Simulation summary

Crystal  Symmetry  Functional  Interband imaginary permittivity ε″ at 3 eV  Interband imaginary permittivity ε″ at 5 eV
Sr2AgGe2Si  Fmmm, #69  r2SCAN  12  7.6